First-principles data

Cd4Mg2Se3Te3 (P3m1), -1.6% uniaxial strain parallel to [11-20] by MACE-MPA-0+D3(BJ) (machine-learned potential) → V/N 31 Å^3/atom
CdO2Zn (P3m1) by MACE-MPA-0 (machine-learned potential) → bulk modulus 106 GPa
S4WZr (P-6m2) by LDA (remark: doubtful: it includes the strain energy of another functional's geometry) → ΔE_f -1.2 eV atom⁻¹
tetragonal perovskite BaO3Ti, [100] axis strained by +1%, remaining dimensions unchanged by GW (G0W0 from PBE) → computed band gap 3.3 eV [measured: unstrained BaO3Ti (tetragonal, P4mm): band gap = 3.3 eV]